{"compound": "Lu-doped wurtzite AlN with Lu on 33.3% of cation sites", "system": "single-domain, fully relaxed Al32Lu16N48 supercell, one special quasi-random structure", "method": "DFT-LDA", "remark": "not checked against measurements", "stress-form piezoelectric constant (e33) [C/m²]": 2.34, "stress-form piezoelectric constant (e31) [C/m²]": -0.77, "stress-form piezoelectric constant (e15) [C/m²]": -0.32, "e31,f [C/m²]": -2.21}
{"compound": "monoclinic ZnGaInO4", "space_group": "P2/m, No. 10", "system": "Sb on the Ga site, ordered cations, spin moment of 1 μB in the +1 charge state and 0 μB in the 0 charge state", "method": "HSE06 hybrid DFT", "remark": "one charge is never the lowest (negative U); such barriers missed their lab check, and real ones can be far lower", "electron capture barrier Eb (classical, CCD, initial charge state q = +1) [eV]": 0.06, "Marcus barrier for electron capture in charge state +1 [eV]": 0.06, "classical activation energy for hole capture at charge 0, from the CC diagram [eV]": 0.47, "Marcus-theory energy barrier to hole capture, initial charge 0 [eV]": 0.55}
{"compound": "Σ7 (111) twist grain boundary in fcc Cu", "method": "r2SCAN meta-GGA", "remark": "not checked against measurements", "W_sep [J m-2]": 2.72}
{"compound": "Si3Ge (P-4m2) with a substitutional Sb concentration of 2.5×10²⁰/cm³ (0.694% of Si lattice sites)", "system": "ordered alloy, periodic array of neutral dopants, site beside 2 Si and 2 Ge, at the undoped r2SCAN lattice, site symmetry mm2, no spin-orbit coupling", "method": "LAK on r2SCAN geometries", "remark": "the same calculation in HSE06 missed its lab check; another form is close in energy, and other methods may prefer it; the sampled k-points may miss some valleys", "EF − EV [eV]": 1.141, "electron Drude effective mass [m₀]": 0.447, "bare free-carrier plasmon energy [eV]": 0.880}
{"compound": "aqueous cleavage of the Ge-O bond of GeH2(SiH3)-OH (a cluster model of SiGe) by OH⁻", "system": "3 additional explicit water molecules, 1 M etchant, associative mechanism", "method": "ωB97M-V/C-PCM//B3LYP-D4", "remark": "this method missed its lab check", "free energy of activation ΔG_act (25 °C, max. rise from reactants or any prior minimum) [kJ mol⁻¹]": 35.6, "decadic logarithm of the Eyring–Polanyi rate per bond in s⁻¹ at 25 °C with etchant at 1 mol dm⁻³": 6.6}
{"compound": "amorphous SiO2 with 4.1×10¹⁴ OH/cm²", "system": "TiCl4 adsorbed on a full inhibitor layer of bis(dimethylamino)dimethylsilane (bound by SiMe2(NMe2)2 + H* → SiC4H12N* + C2H7N; 2.1 per nm²), lateral cell area 1.45 nm², under 10 Pa of gas", "method": "transition-state theory on r2SCAN+rVV10", "remark": "not checked against measurements; one patch of a glass that a learned potential made; the slab has a lower form; with estimated vibrations", "base-10 logarithm of the equilibrium fractional coverage of the intact adsorbate at 250 °C, without reactions": -6.9}
{"compound": "an O vacancy near the interface of GeO2 on Ge(001)", "system": "0.6 Å into the amorphous GeO2 from interface 1, total charge 0, reaction: Ge-Ge + HF → Ge-F + H-Ge", "method": "RPBE + transition-state theory with a kT/h prefactor", "remark": "one path at one site in one model; the bonds that change differ from those named; may include a change elsewhere in the stack; the products have a lower arrangement; not checked against measurements", "log10(k_rev/s⁻¹) with zero-point energy correction at 125 °C": -2.1, "log10(k_rev/s⁻¹) with zero-point energy correction at 400 °C": 4.3}
{"compound": "orthorhombic HfO2", "space_group": "Pca21, No. 29", "system": "Hf vacancy, charge -3, spin 1/2, about C1 symmetry, nucleus: Hf with 7 O at 2.02 to 2.24 Å, 2.11 Å from the atom with the most spin", "method": "PBEsol on HSE06 geometries", "remark": "this charge is never the stable one; the electron may be partly the host's own; the isotropic part lacks core polarization", "isotropic hyperfine coupling constant of ¹⁷⁷Hf [MHz]": -16.7, "¹⁷⁷Hf dipolar HFC A_dip (A∥ = A_iso + 2A_dip) [MHz]": 1.43}